Computed values

| Compound | Symmetry | Method | Result | observed |
|---|---|---|---|---|
| Ca3N2 | Pn-3m | r2SCANh | calculated smallest direct gap 2.23 eV; density 2.64 g cm⁻³; energy relative to competing phases 426 meV atom⁻¹ | Ca3N2 (cubic, Ia-3): density 2.63 g/cm³ (X-ray); Ca3N2 (α, anti-bixbyite, Ia-3): band gap 1.55 eV |
| InVO4 | C2/m | a fit to the RPA's screening (on r2SCAN's bands) | inverse screening length 1.37 Å⁻¹ | - |